Calculated properties

When migration of the In interstitial in bulk 2H-WSe₂ (singly positive) is calculated with r2SCAN meta-GGA (remark: r2SCAN's barrier changed by -0.24 eV from the smaller supercell to the larger, so it may not be converged in the cell's size), the migration barrier (within the (0 0 1) plane) is 1.43 eV.

When Hf-vacancy-assisted migration of Hf-site Y in monoclinic HfO₂ (net charge -5) is calculated with HSE06 hybrid DFT (remark: The guest and the vacancy have formal charges of one sign, so they may repel, and be kept together only by the definition), the migration barrier (along [0 0 1]) is 2.67 eV and the top of the highest hop in which the guest moves is 2.37 eV.

When migration of the Ni interstitial in Ni₂SbTe₂ [P6₃/mmc] (path: the easiest) is calculated with r2SCAN+rVV10 on a learned potential's paths, the migration barrier is 1.11 eV.

We ran RPA+ on r2SCAN's orbitals on Sb migration by the interstitial mechanism in GaP (zinc-blende, charge -1) and found that its migration barrier (in all three dimensions) is 1.71 eV.

When H migration by the interstitial mechanism in SiC [F-43m] (3C, charge +1) is calculated with HSE06 hybrid DFT, the migration barrier (in all three dimensions) is 0.58 eV.

When migration of the O interstitial in zincblende ZnTe (doubly negative) is calculated with RPA+ on r2SCAN's orbitals (remark: this method missed its lab check), the migration barrier (in all three dimensions) is 1.89 eV.

When migration of the Mg interstitial in orthorhombic Si₂N₂O (doubly positive) is calculated with r2SCAN meta-GGA, the migration barrier (along [0 0 1]) is 0.62 eV.

We ran r2SCAN on a learned potential's paths on Li migration by the vacancy mechanism in Li4TaNb3O12 [R3] (charge: 1, path: the easiest) and found that its migration barrier is 1.29 eV.

When B-vacancy-assisted migration of B-site Al in zincblende BN (triply negative) is calculated with HSE06 hybrid DFT, the migration barrier (in all three dimensions) is 3.36 eV and the top of the highest hop in which the guest moves is 0.54 eV.

We ran r2SCAN meta-GGA on migration of the Sn interstitial in corundum Al₂O₃ (net charge +4) (remark: 1 of the search's elastic bands or relaxations gave no result, which could hide a lower path; In r2SCAN a form with the displaced host atom further from the guest, or the host further rearranged, lies up to 0.4 eV below the lowest compact form; this method missed its lab check) and found that its migration barrier (in all three dimensions) is 3.87 eV.

When O vacancy diffusion in rhombohedral LiTaO₃ (doubly positive) is calculated with RPA+ on r2SCAN's orbitals (remark: not checked against measurements), the migration barrier (one hop, over the second shortest distance, 2.79 Å) is 1.29 eV.

We ran HSE06 hybrid DFT on Br migration by the interstitial mechanism in GeO2 [P3121] (α-quartz, charge -1) and found that its migration barrier (along [0 0 1]) is 0.20 eV.

When Fe migration by the interstitial mechanism in Si (diamond-cubic, charge 0, unpaired electrons: 2) is calculated with CCSD(T) embedded in RPA+ (remark: The program warned of embedding_open_shell_cut), the migration barrier (in all three dimensions) is 0.82 eV.

When migration of the Li interstitial in diamond-cubic C (singly positive) is calculated with HSE06 hybrid DFT, the migration barrier (in all three dimensions) is 1.92 eV.

When Cl migration by the interstitial mechanism in ZnSe [F-43m] (zinc-blende, charge +1) is calculated with r2SCAN meta-GGA, the migration barrier (in all three dimensions) is 0.59 eV.

When migration of the Ag interstitial in bulk 2H-MoS₂ (singly positive) is calculated with r2SCAN meta-GGA, the migration barrier (within the (0 0 1) plane) is 0.49 eV.

We ran RPA+ on r2SCAN's orbitals on migration of the Cu interstitial in zincblende AlAs (singly positive) and found that its migration barrier (in all three dimensions) is 0.38 eV.

When Ba vacancy diffusion in Ba₃SrTa₂O₉ [P6₃/mmc] (ion charge: 2, path: the easiest) is calculated with HSE06 on a learned potential's paths, the migration barrier is 1.94 eV.

When migration of the C interstitial in wurtzite ZnO (net charge +4) is calculated with HSE06 hybrid DFT (remark: this method missed its lab check), the migration barrier (within the (0 0 1) plane) is 1.52 eV.

When migration of the Ag interstitial in tetragonal SnO (singly positive) is calculated with RPA+ on HSE06's orbitals (remark: this method missed its lab check), the migration barrier (within the (0 0 1) plane) is 0.36 eV.

We ran HSE06 hybrid DFT on Cr migration by the interstitial mechanism in GaSb (zinc-blende, charge +1, unpaired electrons: 5) and found that its migration barrier (in all three dimensions) is 0.42 eV.

We ran HSE06 hybrid DFT on migration of the Ni interstitial in bixbyite Y₂O₃ (net charge 0) and found that its migration barrier (in all three dimensions) is 1.59 eV.

When migration of the Na interstitial in wurtzite BeO (singly positive) is calculated with CCSD(T) embedded in RPA+ (remark: this method missed its lab check), the migration barrier (within the (0 0 1) plane) is 0.66 eV.

We ran HSE06 hybrid DFT on migration of the Co interstitial in β-Ga₂O₃ (singly positive, unpaired electrons: 2) (remark: this method missed its lab check) and found that its migration barrier (along [0 1 0]) is 0.07 eV.